Computed values

Compound	Symmetry	Case	Functional	γ_surf [J/m2]
(110) Ni₂LaGeSb surface	P4/nmm, tetragonal	6.4 Å thick film	PET-OMat-S (machine-learned potential)	1.0